Calculated properties

[hybrid DFT (HSE06)] HZO in I-4m2: theoretical energy band gap = 5.7 eV